Crystal, Symmetry, Theory, Remark, Result
tetragonal Rh3Cu2In, P4/mmm, PET-OMat-S (machine-learned potential), -, atomic volume 14.4 Å³ per atom
hexagonal CsRbNaP, P63mc, vdW-DF3-opt2, doubtful, highest phonon frequency at q = 0 for the cell used in the calculation 171.8 cm^-1
Cs2CdCl2Br2, I4/mmm, DFT-HSE06, -, calculated smallest valence-to-conduction band gap at the same k-point 4.254 eV
Cs2Cd2SnTe4, C2/m, mTASK, doubtful, me* 0.33 m_0